| Formula | Space group | Case | experimental value | Functional | Result |
|---|---|---|---|---|---|
| ScTi2N2 | Immm, no. 71 | dilute limit of Cu doping | - | r2SCAN meta-GGA | ΔH_sol(Cu) 2.93 eV; heat of solution of copper at its solubility limit 3.01 eV; volume change per Cu solute atom -0.3 Å³; solution enthalpy difference (at saturation minus from the element) 0.07 eV |
| TaIr3Au2 | P-3m1, no. 164 | - | - | r2SCAN meta-GGA | mean atomic volume 16 Å3/atom |
| ZrNi4As2 (1 1 0) | P4_2/mnm, no. 136 | no spin | - | DFT-LDA | surface energy per unit area 1.9 J/m² |
| Mo2O3 | R-3c, no. 167 | - | - | r²SCAN+U | maximum magnetic moment on an individual atom 1.70 Bohr magnetons; J_s 0.00 T; energetic preference for ferromagnetism over the lowest-lying alternative ordering -203 meV per magnetic atom |
| Ca2MnO4 (0 0 1) | Pbam, no. 55 | - | - | r2SCAN meta-GGA | surface energy per unit area 1.1 J/m² |
| K17Na12 | I-43m, no. 217 | - | - | r2SCAN meta-GGA | heat of formation 0.0 eV per atom |
| In2Se3 | Cm, no. 8 | - | In2Se3 (hexagonal): formation enthalpy = -0.6766 eV/atom (298 K) | r²SCAN+rVV10 | heat of formation -0.6 eV per atom |
| Sc8CN3 | R-3m | - | - | r2SCAN meta-GGA | heat of formation -1.2 eV per atom |